Calculated properties

regular C-C bond with added NH near the interface of SiO2 on the polar faces of 4H-SiC (model 4), in the 4H-SiC, 1.1 Å away from interface 1 with SiO2, Si face (0001); DFT-HSE06 (remark: one site in one model; shallow levels aren't counted; a lower structure may be missing; the defect moves or rebonds away from this site; its depth differs with its charge); stable charge with the Fermi level at the VBM of 4H-SiC 1 e; stable charge with the Fermi level at the CBM of 4H-SiC 0.00 e